D022 TiAl3 (I4/mmm): theory against experiment

Melting point: calculated: PET-MAD, by thermodynamic integration, by a universal potential 1826 K | experiment: 1400 °C, or 1673 K (D0_22, incongruent, peritectic to liquid + TiAl); 1392.9 °C, or 1666.1 K (incongruent, peritectic)
C33: calculated: GGA-PBE 214.8 GPa; PET-OMat-S (machine-learned potential) 213.7 GPa; HSE 235 GPa; r²SCAN 236.4 GPa; MACE-MPA-0 (machine-learned potential) 245.6 GPa; PET-MAD-S 1.6 (machine-learned potential) 200.9 GPa; LDA 239.4 GPa; CHGNet 0.3.0 (machine-learned potential) 139.4 GPa; PET-OMAD-S (machine-learned potential) 202.2 GPa; GGA-PBEsol 227.2 GPa | experiment: 217.5 GPa (tetragonal, single crystal)
Lattice constant c: calculated: GGA-PBE 8.613 Å; PBE0 8.603 Å; r²SCAN 8.557 Å; RPBE 8.679 Å; HSE 8.597 Å; GGA-PBEsol 8.553 Å; vdW-DF3-opt2 8.591 Å; MS2 8.577 Å; HSE06+D3 8.442 Å; revTPSS 8.557 Å; optB86b-vdW 8.595 Å; r2SCAN-L 8.526 Å; r2SCAN+D4 8.535 Å; LDA 8.491 Å | experiment: 8.57 Å (D022); 8.6 Å (TiAl3 type (DO22)); 8.591 Å (D0_22, X-ray diffraction); 8.607 Å